DFT results

According to B3LYP-D4/C-PCM, the intermediate species in W–O bond rupture via HF attack on WO2(OH)-OWO2OH (a molecular model of WO3) in aqueous medium (1 further explicit water, etchant at 1 mol/L, a path on which the metal first binds the new group; at this point: with the bond whole and a new group other than water on the metal) has an interatomic distance r(W-O) for the bond to the departing group of 1.959 Å, a W–F distance to the incoming group of 1.918 Å and a bond angle between the newly attached and departing groups of 153 degrees. According to B3LYP-D4/C-PCM, the first intermediate in the aqueous cleavage of the W-O bond of WO2(OH)-OWO2OH (a cluster model of WO3) by HF (2 further explicit waters, etchant at 1 mol/L, a path on which the metal first binds the new group; at this point: with the bond whole and a new group other than water on the metal) has an interatomic distance r(W-O) for the bond to the departing group of 1.950 Å, a W–F distance to the incoming group of 1.923 Å and a bond angle between the newly attached and departing groups of 153 degrees. According to B3LYP-D4/C-PCM, the third transition state for cleavage of the W–O bond in the WO3 cluster model WO2(OH)-OWO2OH by HF2⁻ in aqueous solution (1 further explicit water, etchant at 1 mol/L, a path on which the metal first binds the new group; at this point: W-O breaks) has an interatomic distance r(W-O) for the bond to the departing group of 3.228 Å and an imaginary frequency (absolute value) of 39 1/cm. According to ωB97X-D3(BJ), the protonolysis reaction WCl5 + CH3C(O)OH → W(CH3C(O)O)Cl4 + HCl in the gas phase has a r(W–O) for the bond formed in the first product of 2.10 Å, a Mayer bond order between the newly bonded W and O atoms in the first product of 1.24, a Hirshfeld partial charge on the W atom of the first product of 0.55 e, a H-Cl bond length in the second product (bond formed by the reaction) of 1.28 Å and a BO_Mayer(H–Cl) of the new bond in product 2 of 0.99.